Calculated properties

gas-phase reaction Ta(NtBu)(NEt2)3 + H2 → Ta(NtBu)H(NEt2)2 + HNEt2
functional: ωB97M-V//PBE0-D3(BJ)
remark: not checked against measurements
H_TS − ΣH(separated reactants) at 298 K, one step: 110.8 kJ mol⁻¹
ΔG‡ (298 K, 1 bar), one step, relative to separated reactants: 149 kJ mol⁻¹
ΔG‡ (500 K, 1 bar), one step, relative to separated reactants: 175 kJ mol⁻¹
ΔG‡ (700 K, 1 bar), one step, relative to separated reactants: 203 kJ mol⁻¹